With WC, we obtain for Hf2ZrTi2N5 (I4/mmm) (remark: doubtful: it includes the strain energy of another functional's geometry) a formation energy of -1.90 eV per atom.
With LDA+U, we obtain for CoNiF4 (Cmmm) (+1.2% biaxial strain in the (001) plane) (remark: doubtful: the cell isn't fully relaxed) a net magnetic moment of 0.17 μB per atom.